DFT results

Formula, Symmetry, Case, Theory, Maximum host-atom displacement [angstrom]
Ba4PdZn3, "Pmm2, orthorhombic", "neutral vacant palladium site (Va_{Pd}), supercell size: 32 atoms", r²SCAN, 0.181
CdZn7S6Te2, "Cm, monoclinic", "neutral lithium in an interstitial position (Li_{i}), supercell size: 32 atoms", r²SCAN, 0.192
HfZr3Sb2As2, "P3m1, trigonal", "neutral antimony interstitial (Sb_{i}), supercell size: 32 atoms", r²SCAN, 3.220
Sc6Ag5Cu, Immm, "neutral O interstitial, 24-atom cell", r²SCAN, 0.683
ScSnO2, "R-3m, rhombohedral", "neutral tin interstitial (Sn_{i}), supercell size: 28 atoms", r²SCAN, 0.965
Zr4GaSnN2, "P-6m2, hexagonal", "neutral zirconium interstitial (Zr_{i}), supercell size: 32 atoms", r²SCAN, 1.871
Ag3VS3Se, R3m, "neutral Ag interstitial, 32-atom cell", GGA-PBEsol, 0.182
InAl3N4, "Amm2, orthorhombic", "neutral aluminum interstitial (Al_{i}), supercell size: 32 atoms", r²SCAN, 1.065